Computed values

1. GaTiSbO6 (P4_2nm, no. 102): r2SCAN+U, quasi-harmonic to first order mean linear thermal expansivity α (r2SCAN+U, T = 300 K) 5.4 ×10⁻⁶ K⁻¹, mean linear thermal expansion coefficient from 300 to 1000 K calculated with r2SCAN+U 6.8 ×10⁻⁶ K⁻¹, r2SCAN+U Grüneisen parameter γ at 300 K 1.21, isochoric thermal pressure coefficient γV at 300 K from r2SCAN with a Hubbard U correction 3.40 MPa/K
2. cubic Cu2O(SeO3): r2SCAN+U, quasi-harmonic to first order mean linear thermal expansivity α (r2SCAN+U, T = 300 K) 8.3 ×10⁻⁶ K⁻¹, mean linear thermal expansion coefficient from 300 to 1000 K calculated with r2SCAN+U 9.6 ×10⁻⁶ K⁻¹, r2SCAN+U Grüneisen parameter γ at 300 K 0.66, isochoric thermal pressure coefficient γV at 300 K from r2SCAN with a Hubbard U correction 1.66 MPa/K
3. 2H-CuAlO2 (P6_3/mmc, no. 194): r2SCAN+U, quasi-harmonic to first order mean linear thermal expansivity α (r2SCAN+U, T = 300 K) 6.3 ×10⁻⁶ K⁻¹, mean linear thermal expansion coefficient from 300 to 1000 K calculated with r2SCAN+U 8.3 ×10⁻⁶ K⁻¹, r2SCAN+U Grüneisen parameter γ at 300 K 1.12, isochoric thermal pressure coefficient γV at 300 K from r2SCAN with a Hubbard U correction 3.30 MPa/K, r2SCAN+U a-axis linear CTE at 300 K 8.4 ×10⁻⁶ K⁻¹, lattice thermal expansion coefficient (1/b)(db/dT) at 300 K from r2SCAN with a Hubbard U correction 8.4 ×10⁻⁶ K⁻¹ [measured: CuAlO2 (delafossite, R-3m): linear thermal expansion coefficient = 4.1 10⁻⁶/K (along c, 298 to 1273 K), linear thermal expansion coefficient = 11.2 10⁻⁶/K (along a, 298 to 1273 K)]
4. LiMoO2 (R-3m): r2SCAN+U, quasi-harmonic to first order mean linear thermal expansivity α (r2SCAN+U, T = 300 K) 15.9 ×10⁻⁶ K⁻¹, mean linear thermal expansion coefficient from 300 to 1000 K calculated with r2SCAN+U 18.0 ×10⁻⁶ K⁻¹, r2SCAN+U Grüneisen parameter γ at 300 K 1.42, isochoric thermal pressure coefficient γV at 300 K from r2SCAN with a Hubbard U correction 4.53 MPa/K
5. Zn2BeFeSi2O8 (R3, no. 146): r2SCAN+U, quasi-harmonic to first order mean linear thermal expansivity α (r2SCAN+U, T = 300 K) 1.8 ×10⁻⁶ K⁻¹, mean linear thermal expansion coefficient from 300 to 1000 K calculated with r2SCAN+U 3.5 ×10⁻⁶ K⁻¹, r2SCAN+U Grüneisen parameter γ at 300 K 0.29, isochoric thermal pressure coefficient γV at 300 K from r2SCAN with a Hubbard U correction 0.70 MPa/K
6. Mo2Si2O7 (P-31m): r2SCAN+U, quasi-harmonic to first order mean linear thermal expansivity α (r2SCAN+U, T = 300 K) 0.7 ×10⁻⁶ K⁻¹, mean linear thermal expansion coefficient from 300 to 1000 K calculated with r2SCAN+U 2.0 ×10⁻⁶ K⁻¹, r2SCAN+U Grüneisen parameter γ at 300 K 0.15, isochoric thermal pressure coefficient γV at 300 K from r2SCAN with a Hubbard U correction 0.31 MPa/K